| Compound | Space group | Case | Functional | Remark | Result |
|---|---|---|---|---|---|
| trigonal CaBAsO5 | P3121, trigonal | fixed CaBPO5 cell | r2SCAN meta-GGA | - | avg. NN distance r_NN 1.632 Å; mean distance d_avg of the 4 nearest atoms from the As site 1.680 Å |
| monoclinic CrScNa2O4 | P2/m, monoclinic | - | HSE06 hybrid DFT | - | formation energy per atom -2.59 eV per atom |
| trigonal TcCl6 | P-31m, trigonal | - | rev-vdW-DF2 | - | mean atomic volume 22.8 Å^3/atom |
| wurtzite-stannite Cu2CdGeS4 | Pmn21 | +1.6% uniaxial strain along [001] | DFT (PBEsol) | - | average electron effective mass 0.09 m0 |
| Sc3Ir2Ag3 | P-62m | - | SevenNet-l3i5 (machine-learned potential) | - | compression modulus 112 GPa |
| monoclinic C22I14 | C2/m, monoclinic | - | rVV10 | without LO-TO splitting | highest phonon wavenumber at q = 0 (without LO–TO splitting) 2109 cm-1 |
| trigonal Mo3NbCN3 | P3m1, trigonal | +1.6% equibiaxial strain in (0001) | r2SCAN meta-GGA | - | mean atomic volume 10.6 Å^3/atom |
| Zr6PtSe2 | P-62m | - | optPBE-vdW | - | mean atomic volume 20.5 Å^3/atom |
| orthorhombic MnGeO2 | Cmc21, orthorhombic | -2% equibiaxial strain in (010) | SCAN+rVV10 | - | calculated band gap 1.34 eV |
| Ga4NP2As | Pmm2 | on the lattice of Al4NP2As | DFT (PBEsol) | - | average electron effective mass 0.07 m0 |
| monoclinic Mg3AsCl3 | Pm, monoclinic | - | HSE06 hybrid DFT | - | mean atomic volume 29.1 Å^3/atom |
| tetragonal CoW4Nb5 | P4/mmm, tetragonal | +1.5% equibiaxial strain in (100) | SevenNet-0 (machine-learned potential) | not the ground state | E_strained − E_unstrained 4.550 meV/atom; mean in-plane stress (negative in compression) 2.934 GPa |